When Al1 Ga1 Ni1 Pd1 (F-43m, #216) is calculated with DFT-PBEsol (remark: without LO-TO splitting), the highest zone-center phonon frequency is 277 cm-1. We ran SevenNet-0 (machine-learned potential) on Co5 Ta1 Ti4 (P4/mmm, #123) (remark: without LO-TO splitting) and found that its highest zone-center phonon frequency is 208 cm-1. When moncheite (platinum ditelluride) is calculated with WC (remark: without LO-TO splitting), the highest zone-center phonon frequency is 173 cm-1. When Al1 As1 O6 Sr2 (Fm-3m, #225) (uniaxial strain ∥ [111]: +2%) is calculated with DFT-PBEsol (remark: without LO-TO splitting), the highest zone-center phonon frequency is 772 cm-1. We ran HSE03 on Ag1 Au2 Ca1 Zn2 (P-3m1, #164) (remark: without LO-TO splitting) and found that its highest zone-center phonon frequency is 185 cm-1. When Ba2 O6 Pb1 Pt2 Sr1 (Cm, #8) (+0.8% (010) biaxial strain) is calculated with DFT-r2SCAN (remark: without LO-TO splitting), the highest zone-center phonon frequency is 593 cm-1. We ran DFT-PBEsol on half-Heusler TaFeSb (remark: without LO-TO splitting) and found that its highest zone-center phonon frequency is 278 cm-1. We ran DFT-HSE06 on Sc6AlN7 (Immm) (-0.8% biaxial strain in the (001) plane) (remark: without LO-TO splitting) and found that its highest zone-center phonon frequency is 741 cm-1. When Cd2 Pb1 Rb2 S4 (C2/m, #12) is calculated with DFT-PBEsol (remark: without LO-TO splitting), the highest zone-center phonon frequency is 292 cm-1. When Pb4 S3 Se1 (Pmmn, #59) (constrained to the Hg4S3Se lattice) is calculated with DFT-r2SCAN (remark: without LO-TO splitting), the highest zone-center phonon frequency is 238 cm-1. When Ag1 Ga1 Mg2 O4 (I-42m, #121) (strained +2.25% in shear between [001] and [100]) is calculated with DFT-r2SCAN (remark: without LO-TO splitting), the highest zone-center phonon frequency is 651 cm-1. We ran SevenNet-0 (machine-learned potential) on In4 S2 Se1 Te3 (P1, #1) (remark: without LO-TO splitting) and found that its highest zone-center phonon frequency is 292 cm-1.